Compound	Space group	Case	Theory	Remark	g(E_F), electronic density of states per atom at the Fermi level [states/(eV atom)]
tungsten	Im-3m, No. 229	freestanding 1.04-nm-diameter nanowire oriented along the [110] direction, 24 atoms per repeat	r2SCAN meta-GGA	magnetic here, unlike the bulk, perhaps spuriously; another spin state competes; another spin state is nearly tied, and may conduct very differently	0.589
copper	Fm-3m, No. 225	random distribution of Mo on the Cu sublattice, 12.0 per 100 lattice sites, begun with parallel moments	r²SCAN on PBEsol geometries	this functional tends to overestimate metals' moments; relaxed without spin	0.46